Calculations on the reaction Si2H6(g) + H* → SiH3* + SiH4(g) (exchange with a surface group; the molecule's Si atom bonds to the surface group's H atom, and the rest of the molecule stays on the surface) at a surface P atom on hydrogen-terminated (001) surface of GaP with 2×2 periodicity (singly H-terminated dimers, 1.18 nm² in-plane cell) with r2SCAN+rVV10 yield a Si-H distance at the transition state (a bond that the reaction forms) of 1.69 Å, a Si-Si distance at the transition state (a bond that the reaction breaks) of 2.78 Å, a P-H distance at the transition state (a bond that the reaction breaks) of 1.87 Å and a lower bound on the transition state's imaginary frequency of 775 cm-1.